Relaxed structures from a DFT study of HCOOH adsorbed on fluorinated monoclinic ZrO2(-111), with 18.0 F per nm²

They can include metastable forms and reference structures, such as a clean host or a free molecule. Learned potentials proposed many of the starting structures, and made any amorphous part.

A slab (CF48H2O50Zr36), relaxed in r2SCAN+rVV10 with the first 48 atoms held:
137
Lattice="11.9703 0 0 -4.9808 11.1149 0 0 0 28" pbc="T T F"
F 9.416 1.998 5.005
F 3.769 5.708 5.004
F -1.879 9.416 5
F 6.556 1.361 5.582
F 0.907 5.067 5.582
F 7.224 8.771 5.582
F 2.499 2.95 5.812
F 8.819 6.657 5.812
F 3.168 10.36 5.813
F -0.054 2.424 5.918
F 6.268 6.127 5.92
F 0.618 9.832 5.919
F 1.662 0.015 6.116
F 7.983 3.722 6.116
F 2.332 7.427 6.116
F 10.669 0.321 6.457
F 5.018 4.027 6.457
F -0.633 7.733 6.457
Zr 9.733 2.516 6.792
Zr 4.082 6.221 6.792
Zr -1.568 9.925 6.79
O 4.276 0.652 6.855
O -1.375 4.358 6.854
O 4.945 8.062 6.856
Zr 6.382 0.217 7.083
Zr 0.731 3.923 7.081
Zr 7.05 7.628 7.082
Zr 3.832 2.529 7.253
Zr -1.818 6.235 7.253
Zr 4.502 9.94 7.253
F 8.421 0.907 7.529
F 2.77 4.612 7.528
F -2.88 8.319 7.529
Zr 0.495 0.382 7.725
Zr 6.815 4.087 7.724
Zr 1.165 7.793 7.724
F 1.828 2.098 7.913
F 8.149 5.802 7.914
F 2.499 9.507 7.915
O 5.924 2.207 7.965
O 0.273 5.912 7.965
O 6.593 9.617 7.966
O -0.662 2.122 8.224
O 5.658 5.827 8.225
O 0.008 9.533 8.225
O 8.57 3.279 8.473
O 2.92 6.984 8.473
O -2.73 10.69 8.473
O 3.85 2.965 9.215
O -1.798 6.664 9.202
O 4.523 10.379 9.192
O 6.649 0.249 9.516
O 1.02 3.954 9.548
O 7.328 7.65 9.513
O 0.224 0.291 9.84
O 6.541 3.995 9.845
O 0.899 7.695 9.839
Zr 6.232 9.426 10.124
Zr 5.545 2.031 10.161
Zr -0.104 5.734 10.151
O 4.251 0.459 10.325
Zr -0.274 2.376 10.344
O -1.403 4.171 10.312
Zr 6.042 6.072 10.332
O 4.913 7.875 10.289
Zr 0.382 9.775 10.315
Zr 8.609 3.538 10.545
Zr 2.965 7.25 10.528
O -1.585 9.147 10.53
Zr -2.7 10.94 10.534
O 9.734 1.739 10.573
O 4.071 5.444 10.567
Zr 8.428 0.18 10.735
Zr 2.802 3.863 10.791
Zr -2.858 7.583 10.764
O 1.787 1.896 11.042
O 8.11 5.608 11.027
O 2.435 9.324 11.025
O 7.331 1.96 11.367
O 1.677 5.668 11.411
O -3.987 9.36 11.37
O 4.463 2.902 11.748
O -1.141 6.669 11.699
O 5.138 10.326 11.671
O -0.214 2.702 12.405
O 6.091 6.398 12.379
O 0.379 9.974 12.397
O 2.634 0.013 12.636
O 8.952 3.773 12.678
O 3.295 7.512 12.652
F 0.149 0.124 12.945
F 6.482 3.832 12.95
O -3.255 7.405 12.911
O 3.072 11.093 12.875
O 2.405 3.664 12.974
Zr 1.504 1.803 13.134
Zr 7.814 5.535 13.121
Zr 2.163 9.242 13.13
F 0.844 7.476 13.237
F 5.621 1.231 13.367
F 6.208 8.71 13.358
F -0.126 5.092 13.467
Zr 5.144 10.764 13.619
Zr 2.05 5.672 13.657
Zr -1.224 7.08 13.726
Zr 7.673 1.976 13.767
Zr 4.56 3.357 13.769
O 4.114 5.271 13.784
Zr -3.715 9.42 13.771
O 9.79 1.55 13.903
O -1.635 8.999 14.021
Zr -0.748 10.789 14.042
Zr -1.385 3.42 14.136
Zr 4.917 7.118 14.102
F 3.351 1.732 14.291
F -2.434 5.545 14.441
F 3.946 9.266 14.429
F 6.62 5.838 14.741
F 0.391 2.223 14.771
F 1.026 9.697 14.757
F 6.111 2.843 15.028
F 8.545 3.359 15.036
F 2.854 7.067 14.989
F -2.96 10.929 14.957
F 6.493 10.372 15.059
F 7.649 0.761 15.254
F 1.586 4.797 15.277
F 8.094 8.252 15.269
F -0.309 6.9 15.401
F 4.524 0.245 15.898
O 3.881 3.644 15.877
F -1.048 3.898 15.93
F 5.285 7.611 15.888
H 3.827 1.386 16.755
C 3.372 3.248 16.926
O 3.355 2.032 17.353
H 2.877 3.95 17.6

A slab (CF48H2O50Zr36), relaxed in r2SCAN+rVV10 with the first 48 atoms held:
137
Lattice="11.9703 0 0 -4.9808 11.1149 0 0 0 28" pbc="T T F"
F 9.416 1.998 5.005
F 3.769 5.708 5.004
F -1.879 9.416 5
F 6.556 1.361 5.582
F 0.907 5.067 5.582
F 7.224 8.771 5.582
F 2.499 2.95 5.812
F 8.819 6.657 5.812
F 3.168 10.36 5.813
F -0.054 2.424 5.918
F 6.268 6.127 5.92
F 0.618 9.832 5.919
F 1.662 0.015 6.116
F 7.983 3.722 6.116
F 2.332 7.427 6.116
F 10.669 0.321 6.457
F 5.018 4.027 6.457
F -0.633 7.733 6.457
Zr 9.733 2.516 6.792
Zr 4.082 6.221 6.792
Zr -1.568 9.925 6.79
O 4.276 0.652 6.855
O -1.375 4.358 6.854
O 4.945 8.062 6.856
Zr 6.382 0.217 7.083
Zr 0.731 3.923 7.081
Zr 7.05 7.628 7.082
Zr 3.832 2.529 7.253
Zr -1.818 6.235 7.253
Zr 4.502 9.94 7.253
F 8.421 0.907 7.529
F 2.77 4.612 7.528
F -2.88 8.319 7.529
Zr 0.495 0.382 7.725
Zr 6.815 4.087 7.724
Zr 1.165 7.793 7.724
F 1.828 2.098 7.913
F 8.149 5.802 7.914
F 2.499 9.507 7.915
O 5.924 2.207 7.965
O 0.273 5.912 7.965
O 6.593 9.617 7.966
O -0.662 2.122 8.224
O 5.658 5.827 8.225
O 0.008 9.533 8.225
O 8.57 3.279 8.473
O 2.92 6.984 8.473
O -2.73 10.69 8.473
O 3.852 2.958 9.202
O -1.797 6.674 9.192
O 4.52 10.376 9.216
O 6.67 0.249 9.548
O 1.008 3.945 9.513
O 7.318 7.658 9.516
O 0.221 0.291 9.845
O 6.55 3.99 9.84
O 0.894 7.7 9.839
Zr -0.088 5.721 10.123
Zr 5.546 2.03 10.151
Zr 6.214 9.441 10.162
O 4.247 0.466 10.313
Zr -0.278 2.368 10.331
O -1.407 4.17 10.289
Zr 6.033 6.07 10.314
O 4.92 7.868 10.325
Zr 0.395 9.786 10.344
Zr 8.615 3.545 10.528
O 4.065 5.442 10.53
Zr 2.95 7.235 10.534
Zr -2.692 10.948 10.544
O 9.721 1.738 10.568
O -1.567 9.149 10.573
Zr -2.873 7.59 10.734
Zr 8.453 0.158 10.792
Zr 2.793 3.878 10.764
O 1.79 1.903 11.027
O 8.085 5.619 11.025
O 2.456 9.306 11.043
O 7.327 1.963 11.411
O 1.663 5.655 11.37
O -3.97 9.37 11.367
O 4.509 2.965 11.7
O -1.182 6.62 11.67
O 5.133 10.311 11.749
O -0.23 2.693 12.379
O 6.029 6.268 12.396
O 0.456 10.112 12.406
O 3.302 7.421 12.636
O 2.631 0.068 12.679
O 8.945 3.806 12.652
O 2.395 3.7 12.911
O -3.248 7.388 12.876
F 0.817 7.534 12.944
F 0.161 0.127 12.95
O 3.074 11.075 12.975
Zr 1.493 1.83 13.12
Zr 7.813 5.537 13.129
Zr 2.173 9.212 13.134
F 6.494 3.771 13.241
F -0.112 5.004 13.357
F 6.291 8.641 13.368
F 5.525 1.388 13.468
Zr -1.176 7.06 13.618
Zr 7.702 1.968 13.655
Zr 4.425 3.375 13.727
O 9.765 1.566 13.786
Zr 1.935 5.715 13.77
Zr -3.627 9.386 13.767
Zr 5.229 10.767 13.77
O -1.511 8.961 13.902
O 4.014 5.294 14.022
Zr 4.902 7.083 14.041
Zr -1.403 3.413 14.103
Zr -0.716 10.83 14.135
F 4.021 9.139 14.287
F 3.215 1.839 14.441
F -2.374 5.561 14.429
F 0.3 2.135 14.741
F 6.677 5.995 14.757
F 1.061 9.634 14.772
F 8.505 3.364 14.989
F 2.688 7.225 14.955
F 6.781 10.254 15.028
F -2.755 10.768 15.037
F 0.173 6.667 15.058
F 7.233 1.1 15.278
F 1.773 4.548 15.268
F -3.651 8.172 15.255
F 5.334 3.197 15.406
F 4.604 0.195 15.929
F -1.034 3.907 15.889
F 5.186 7.651 15.9
O 4.543 11.045 15.876
H 4.465 8.785 16.744
C 4.008 10.646 16.911
O 3.979 9.429 17.332
H 8.479 0.232 17.575

A slab (CF48H2O50Zr36), relaxed in r2SCAN+rVV10 with the first 48 atoms held:
137
Lattice="11.9703 0 0 -4.9808 11.1149 0 0 0 28" pbc="T T F"
F 9.416 1.998 5.005
F 3.769 5.708 5.004
F -1.879 9.416 5
F 6.556 1.361 5.582
F 0.907 5.067 5.582
F 7.224 8.771 5.582
F 2.499 2.95 5.812
F 8.819 6.657 5.812
F 3.168 10.36 5.813
F -0.054 2.424 5.918
F 6.268 6.127 5.92
F 0.618 9.832 5.919
F 1.662 0.015 6.116
F 7.983 3.722 6.116
F 2.332 7.427 6.116
F 10.669 0.321 6.457
F 5.018 4.027 6.457
F -0.633 7.733 6.457
Zr 9.733 2.516 6.792
Zr 4.082 6.221 6.792
Zr -1.568 9.925 6.79
O 4.276 0.652 6.855
O -1.375 4.358 6.854
O 4.945 8.062 6.856
Zr 6.382 0.217 7.083
Zr 0.731 3.923 7.081
Zr 7.05 7.628 7.082
Zr 3.832 2.529 7.253
Zr -1.818 6.235 7.253
Zr 4.502 9.94 7.253
F 8.421 0.907 7.529
F 2.77 4.612 7.528
F -2.88 8.319 7.529
Zr 0.495 0.382 7.725
Zr 6.815 4.087 7.724
Zr 1.165 7.793 7.724
F 1.828 2.098 7.913
F 8.149 5.802 7.914
F 2.499 9.507 7.915
O 5.924 2.207 7.965
O 0.273 5.912 7.965
O 6.593 9.617 7.966
O -0.662 2.122 8.224
O 5.658 5.827 8.225
O 0.008 9.533 8.225
O 8.57 3.279 8.473
O 2.92 6.984 8.473
O -2.73 10.69 8.473
O 3.851 2.956 9.202
O -1.796 6.675 9.191
O 4.52 10.375 9.216
O 1.007 3.944 9.513
O 7.319 7.657 9.518
O 6.671 0.251 9.551
O 0.221 0.291 9.845
O 6.551 3.989 9.84
O 0.894 7.702 9.841
Zr -0.088 5.722 10.123
Zr 5.542 2.032 10.153
Zr 6.216 9.439 10.162
O 4.247 0.466 10.314
Zr -0.278 2.367 10.333
O -1.408 4.17 10.291
Zr 6.033 6.069 10.319
O 4.922 7.869 10.329
Zr 0.396 9.786 10.346
Zr 8.617 3.546 10.522
O 4.065 5.441 10.526
Zr 2.951 7.235 10.537
Zr -2.693 10.948 10.544
O 9.719 1.737 10.57
O -1.565 9.149 10.574
Zr -2.872 7.59 10.735
Zr 8.452 0.155 10.79
Zr 2.794 3.879 10.764
O 1.789 1.903 11.026
O 8.095 5.615 11.023
O 2.459 9.309 11.044
O 7.326 1.965 11.416
O 1.66 5.653 11.369
O -3.968 9.371 11.364
O 4.511 2.97 11.701
O -1.184 6.618 11.669
O 5.134 10.314 11.749
O -0.233 2.692 12.381
O 6.036 6.256 12.396
O 0.46 10.116 12.407
O 3.29 7.412 12.63
O 2.633 0.07 12.678
O 8.93 3.779 12.655
F 0.164 0.13 12.948
O 2.395 3.701 12.91
O -3.248 7.389 12.877
F 0.805 7.542 12.941
O 3.074 11.083 12.983
Zr 1.495 1.833 13.117
Zr 7.81 5.535 13.125
Zr 2.178 9.2 13.136
F 6.49 3.769 13.269
F -0.113 5.008 13.357
F 6.305 8.639 13.368
F 5.532 1.398 13.469
Zr 7.721 1.98 13.623
Zr -1.183 7.062 13.618
Zr 4.419 3.386 13.737
O 9.775 1.564 13.817
Zr 1.936 5.728 13.761
Zr -3.623 9.388 13.772
Zr 5.233 10.763 13.766
O -1.503 8.967 13.897
O 4.005 5.304 14.029
Zr -1.396 3.418 14.114
Zr 4.911 7.09 14.076
Zr -0.711 10.837 14.125
F 4.034 9.132 14.254
F 3.216 1.837 14.437
F -2.372 5.548 14.419
F 0.31 2.147 14.744
F 6.698 5.996 14.759
F 1.084 9.665 14.776
F 2.643 7.265 14.932
F 8.511 3.36 14.99
F 6.788 10.261 15.028
F -2.742 10.768 15.041
F 0.15 6.675 15.064
F 7.183 1.17 15.299
F 1.766 4.566 15.264
F -3.63 8.174 15.259
F 5.283 3.213 15.436
O 4.456 10.979 15.835
F 4.628 0.204 15.924
F -1.034 3.903 15.901
F 5.156 7.617 15.894
H 7.325 0.213 16.675
C 4.018 10.531 16.896
O 2.823 10.756 17.329
H 4.623 9.908 17.558

A slab (CF48H2O50Zr36), relaxed in r2SCAN+rVV10 with the first 48 atoms held:
137
Lattice="11.9703 0 0 -4.9808 11.1149 0 0 0 28" pbc="T T F"
F 9.416 1.998 5.005
F 3.769 5.708 5.004
F -1.879 9.416 5
F 6.556 1.361 5.582
F 0.907 5.067 5.582
F 7.224 8.771 5.582
F 2.499 2.95 5.812
F 8.819 6.657 5.812
F 3.168 10.36 5.813
F -0.054 2.424 5.918
F 6.268 6.127 5.92
F 0.618 9.832 5.919
F 1.662 0.015 6.116
F 7.983 3.722 6.116
F 2.332 7.427 6.116
F 10.669 0.321 6.457
F 5.018 4.027 6.457
F -0.633 7.733 6.457
Zr 9.733 2.516 6.792
Zr 4.082 6.221 6.792
Zr -1.568 9.925 6.79
O 4.276 0.652 6.855
O -1.375 4.358 6.854
O 4.945 8.062 6.856
Zr 6.382 0.217 7.083
Zr 0.731 3.923 7.081
Zr 7.05 7.628 7.082
Zr 3.832 2.529 7.253
Zr -1.818 6.235 7.253
Zr 4.502 9.94 7.253
F 8.421 0.907 7.529
F 2.77 4.612 7.528
F -2.88 8.319 7.529
Zr 0.495 0.382 7.725
Zr 6.815 4.087 7.724
Zr 1.165 7.793 7.724
F 1.828 2.098 7.913
F 8.149 5.802 7.914
F 2.499 9.507 7.915
O 5.924 2.207 7.965
O 0.273 5.912 7.965
O 6.593 9.617 7.966
O -0.662 2.122 8.224
O 5.658 5.827 8.225
O 0.008 9.533 8.225
O 8.57 3.279 8.473
O 2.92 6.984 8.473
O -2.73 10.69 8.473
O 3.85 2.964 9.216
O -1.799 6.662 9.203
O 4.524 10.38 9.191
O 6.649 0.247 9.518
O 7.327 7.649 9.514
O 1.02 3.956 9.552
O 0.225 0.292 9.842
O 6.54 3.996 9.844
O 0.9 7.694 9.84
Zr 6.232 9.427 10.123
Zr 5.547 2.029 10.162
Zr -0.109 5.737 10.154
O 4.253 0.458 10.33
Zr -0.274 2.376 10.346
O -1.404 4.171 10.313
Zr 6.042 6.072 10.333
O 4.912 7.874 10.292
Zr 0.383 9.774 10.319
Zr 8.608 3.538 10.544
Zr 2.967 7.25 10.523
O -1.586 9.146 10.525
Zr -2.699 10.939 10.537
O 9.736 1.739 10.574
O 4.069 5.442 10.57
Zr 8.429 0.18 10.735
Zr 2.802 3.859 10.79
Zr -2.856 7.584 10.765
O 1.79 1.898 11.046
O 8.108 5.608 11.027
O 2.444 9.319 11.023
O 7.333 1.961 11.364
O 1.676 5.67 11.417
O -3.99 9.358 11.37
O 4.465 2.904 11.749
O -1.138 6.675 11.702
O 5.135 10.323 11.669
O -0.21 2.705 12.407
O 6.087 6.396 12.382
O 0.384 9.958 12.396
O 2.62 0.001 12.631
O 8.953 3.775 12.678
O 3.279 7.483 12.657
F 0.135 0.132 12.942
O -3.255 7.405 12.911
O 3.071 11.094 12.877
O 2.404 3.672 12.984
F 6.485 3.833 12.95
Zr 1.508 1.789 13.136
Zr 7.814 5.537 13.118
Zr 2.159 9.24 13.125
F 0.84 7.473 13.276
F 5.634 1.228 13.367
F 6.206 8.712 13.357
F -0.12 5.103 13.47
Zr 2.072 5.684 13.624
Zr 5.136 10.767 13.619
Zr -1.232 7.09 13.739
Zr 7.677 1.977 13.773
Zr 4.563 3.352 13.767
O 4.125 5.269 13.815
Zr -3.715 9.432 13.761
O 9.796 1.557 13.898
O -1.646 9.008 14.031
Zr -1.382 3.427 14.126
Zr 4.924 7.122 14.115
Zr -0.739 10.794 14.077
F 3.364 1.721 14.255
F -2.436 5.541 14.438
F 3.948 9.253 14.419
F 6.629 5.849 14.745
F 0.414 2.256 14.776
F 1.048 9.701 14.76
F -3.008 10.97 14.932
F 6.115 2.847 15.03
F 8.556 3.358 15.04
F 2.865 7.061 14.993
F 6.468 10.38 15.065
F 7.669 0.763 15.26
F 1.53 4.876 15.3
F 8.084 8.27 15.264
F -0.374 6.919 15.441
O 3.784 3.573 15.833
F 4.489 0.208 15.894
F -1.025 3.908 15.925
F 5.289 7.61 15.901
H 1.676 3.919 16.681
C 3.352 3.127 16.896
O 2.159 3.35 17.334
H 3.961 2.503 17.555

A slab (CF48H2O50Zr36), relaxed in r2SCAN+rVV10 with the first 48 atoms held:
137
Lattice="11.9703 0 0 -4.9808 11.1149 0 0 0 28" pbc="T T F"
F 9.416 1.998 5.005
F 3.769 5.708 5.004
F -1.879 9.416 5
F 6.556 1.361 5.582
F 0.907 5.067 5.582
F 7.224 8.771 5.582
F 2.499 2.95 5.812
F 8.819 6.657 5.812
F 3.168 10.36 5.813
F -0.054 2.424 5.918
F 6.268 6.127 5.92
F 0.618 9.832 5.919
F 1.662 0.015 6.116
F 7.983 3.722 6.116
F 2.332 7.427 6.116
F 10.669 0.321 6.457
F 5.018 4.027 6.457
F -0.633 7.733 6.457
Zr 9.733 2.516 6.792
Zr 4.082 6.221 6.792
Zr -1.568 9.925 6.79
O 4.276 0.652 6.855
O -1.375 4.358 6.854
O 4.945 8.062 6.856
Zr 6.382 0.217 7.083
Zr 0.731 3.923 7.081
Zr 7.05 7.628 7.082
Zr 3.832 2.529 7.253
Zr -1.818 6.235 7.253
Zr 4.502 9.94 7.253
F 8.421 0.907 7.529
F 2.77 4.612 7.528
F -2.88 8.319 7.529
Zr 0.495 0.382 7.725
Zr 6.815 4.087 7.724
Zr 1.165 7.793 7.724
F 1.828 2.098 7.913
F 8.149 5.802 7.914
F 2.499 9.507 7.915
O 5.924 2.207 7.965
O 0.273 5.912 7.965
O 6.593 9.617 7.966
O -0.662 2.122 8.224
O 5.658 5.827 8.225
O 0.008 9.533 8.225
O 8.57 3.279 8.473
O 2.92 6.984 8.473
O -2.73 10.69 8.473
O 3.854 2.961 9.196
O -1.799 6.675 9.194
O 4.523 10.377 9.212
O 6.665 0.245 9.53
O 1.005 3.943 9.504
O 7.32 7.66 9.518
O 0.222 0.289 9.843
O 6.545 3.99 9.84
O 0.893 7.701 9.838
Zr 5.56 2.019 10.128
Zr -0.093 5.723 10.121
Zr 6.216 9.438 10.151
O 4.25 0.464 10.31
Zr -0.283 2.364 10.333
O -1.402 4.167 10.293
Zr 6.037 6.071 10.332
O 4.918 7.872 10.32
Zr 0.389 9.777 10.335
Zr 8.61 3.546 10.538
Zr 2.954 7.236 10.539
Zr -2.694 10.95 10.542
O 9.725 1.738 10.57
O 4.072 5.438 10.555
O -1.577 9.149 10.564
Zr 2.771 3.882 10.742
Zr -2.878 7.589 10.742
Zr 8.439 0.174 10.782
O 1.783 1.907 11.029
O 8.094 5.618 11.025
O 2.458 9.31 11.03
O 7.33 1.958 11.388
O 1.664 5.657 11.355
O -3.975 9.372 11.373
O 4.478 2.939 11.674
O -1.174 6.63 11.674
O 5.134 10.331 11.741
O -0.237 2.664 12.395
O 6.064 6.331 12.403
O 0.428 10.048 12.398
O 8.988 3.812 12.646
O 2.648 0.077 12.67
O 3.309 7.439 12.653
F 0.161 0.133 12.939
O 2.405 3.703 12.895
O -3.24 7.396 12.887
O 3.064 11.093 12.939
F 6.501 3.815 12.962
F 0.841 7.511 12.959
Zr 1.509 1.832 13.134
Zr 7.831 5.536 13.141
Zr 2.18 9.216 13.118
F 5.541 1.299 13.345
F -0.093 4.996 13.359
F 6.258 8.684 13.383
Zr 4.49 3.369 13.625
Zr -1.155 7.061 13.621
Zr 7.603 1.988 13.746
Zr 5.187 10.773 13.723
Zr 1.956 5.691 13.788
Zr -3.655 9.396 13.77
O 9.709 1.558 13.927
O 4.057 5.247 14.027
O -1.545 8.952 13.958
Zr -1.413 3.4 14.081
Zr 4.914 7.087 14.093
Zr -0.722 10.806 14.112
F 3.981 9.198 14.345
F 3.291 1.879 14.426
F -2.351 5.574 14.433
F 0.326 2.143 14.749
F 6.669 5.899 14.758
F 1.05 9.597 14.759
F 8.405 3.445 14.956
F 2.751 7.156 14.991
F 6.734 10.337 15.023
F -2.785 10.821 15.009
F 5.812 2.986 15.067
F 0.193 6.657 15.064
F 7.348 0.889 15.272
F 1.775 4.521 15.276
F 8.215 8.207 15.261
F 4.633 0.223 15.886
F -1.093 3.862 15.885
F 5.257 7.662 15.869
O 4.654 10.926 16.207
H 2.804 10.163 16.619
H 5.498 11.01 16.683
C 3.76 10.366 17.108
O 4.053 10.176 18.24
